Q: What does r2SCAN molecular dynamics give for the recoil ejection of Al from the surface of unpassivated a-Al2O3 (Al sitting 1.23 Å below the top atom, 4-fold coordinated to substrate O, kicked straight out along the normal, lateral cell area 1.11 nm², 0 K) (remark: not checked against measurements; a learned potential made the glass)?
A: The estimated outward kinetic energy of the ejected Al atom after a recoil of 21.75 eV is 3.43 eV.